Within HSE06, a Ge dangling bond (backed by two Si and one Ge) with P in place of the Ge near the interface of SiO2 on relaxed Si0.5Ge0.5(001) (0.5 Å into the Si0.5Ge0.5 from interface 2) (remark: one site in one model; not checked against measurements) is found to have a passivation reaction energy (negative if exothermic) exchanging atoms with black P and Ge (Fermi level at mid-gap of Si0.5Ge0.5) of -1.10 eV.